Calculated properties

At the r2SCAN meta-GGA level, orthorhombic Dy7Ir2Te2 in Imm2, no. 44 shows an average screening-induced shift of the tellurium 3d5/2 level of 0.71 eV.
At the r2SCAN meta-GGA level, rhombohedral PdPtTe3 in R-3m, no. 166 shows an average screening-induced shift of the tellurium 3d5/2 level of 0.11 eV.
At the r2SCAN meta-GGA level, trigonal Al2ZrTe4Cl2 in P-3m1, no. 164 (element: Te) shows an average screening-induced shift of the tellurium 3d5/2 level of 0.89 eV.
According to r2SCAN meta-GGA, Rb2Na2Au2Te5 in Imm2 (element: Te) has an average screening-induced shift of the tellurium 3d5/2 level of 0.58 eV.